Computed values

When defect chalcopyrite zinc gallium telluride (I-4) is calculated with HSEsol, the net moment is 0.00 μB/atom. When RbMgPO4 (magnesium rubidium phosphate) (Pna21) is calculated with DFT (r2SCAN), the net moment is 0.00 μB/atom. When Cd3BeTe4 (P-43m) is calculated with DFT (r2SCAN), the net moment is 0.00 μB/atom. We ran r²SCAN+U on SrFeSbO5 (P-1) and found that its net moment is 0.00 μB/atom. We ran hybrid DFT (HSE06) on MgSb2Te4 (R-3m) and found that its net moment is 0.00 μB/atom. We ran DFT (PBEsol) on V4W3Al (Pmmm) and found that its net moment is 0.00 μB/atom. We ran DFT (r2SCAN) on Y2Os5P2 (P4/mmm) (remark: the magnetic order is undecided) and found that its net moment is 0.11 μB/atom. When RhSbSe (P213) is calculated with r²SCAN+rVV10, the net moment is 0.00 μB/atom. We ran DFT (PBEsol) on Sc2CoGeSi (C2/m) and found that its net moment is 0.00 μB/atom. When rock-salt LaN (Fm-3m) is calculated with r²SCAN+rVV10, the net moment is 0.00 μB/atom. When BiPdSbO6 (P312) is calculated with DFT (r2SCAN), the net moment is 0.00 μB/atom. We ran DFT (r2SCAN) on BaGdZn2Ge2 (P63/mmc) and found that its net moment is 0.00 μB/atom. When Li3AuTl2 (P3m1) is calculated with DFT (r2SCAN), the net moment is 0.00 μB/atom. We ran r²SCAN+rVV10 on K2AuBi (Cmcm) and found that its net moment is 0.00 μB/atom. We ran DFT (r2SCAN) on Y3GaS6 (Cmc21) and found that its net moment is 0.00 μB/atom. We ran r²SCANh on Ag2BeSiTe4 (I-4) and found that its net moment is 0.00 μB/atom. When MgInBr3 (Pnma) is calculated with HSE06+D3, the net moment is 0.00 μB/atom. When CrVO4-type TiPO4 (Cmcm) is calculated with DFT (r2SCAN), the net moment is 0.00 μB/atom. We ran r²SCAN+U on Li4MnFe3O8 (C2/m) and found that its net moment is 0.00 μB/atom. We ran r²SCAN+rVV10 on hcp thulium (P63/mmc) (remark: 4f moments left out) and found that its net moment is 0.58 μB/atom. In experiments on it, the saturation moment per atom is 7.14 μB. We ran r²SCAN+rVV10 on Tl2HgSnS4 (I-42m) and found that its net moment is 0.00 μB/atom. When Ga4Al2O9 (C2/m) is calculated with DFT (r2SCAN), the net moment is 0.00 μB/atom. We ran DFT (r2SCAN) on PrPtIn (P-62m) (remark: 4f moments left out) and found that its net moment is 0.00 μB/atom. When RbTbZnTe3 (Cmcm) is calculated with r²SCAN+rVV10 (remark: 4f moments left out), the net moment is 0.00 μB/atom. We ran r²SCAN+rVV10 on CsPb3Bi (I4mm) and found that its net moment is 0.00 μB/atom. When Ag3Te2S (Cmcm) is calculated with r²SCAN+rVV10, the net moment is 0.00 μB/atom. We ran r²SCAN+rVV10 on M'-thulium orthotantalate (remark: 4f moments left out) and found that its net moment is 0.00 μB/atom. When PrNiSb (P63/mmc) is calculated with DFT (r2SCAN) (remark: 4f moments left out), the net moment is 0.00 μB/atom. We ran DFT (r2SCAN) on ordered Ba0.75Ca0.25 (P63/mmc) (remark: the magnetic order is undecided) and found that its net moment is 0.04 μB/atom. When YSc2S4 (Cmcm) is calculated with DFT (r2SCAN), the net moment is 0.00 μB/atom. When Ti6ON2 (P42/mnm) is calculated with DFT (r2SCAN), the net moment is 0.00 μB/atom. When tetragonal beta-bismuth trioxide is calculated with r²SCANh, the net moment is 0.00 μB/atom.